formula & space group & case & method & result \\
\hline
SrAgAl2Si & Imm2 & (010) surface, 6.6 Å film & v2-sregTM & density of states within about 0.2 eV of the Fermi level 0.431 states/eV per atom \\
Ta2Ni3Zn & P63/mmc & - & PBEsol & elastic constant C33 418.1 GPa; elastic constant C44 81.72 GPa; Poisson's ratio (Hill average) 0.296; longitudinal speed of sound in a polycrystal 5.309 km/s; transverse speed of sound in a polycrystal 2.856 km/s; elastic Debye temperature 404.9 K \\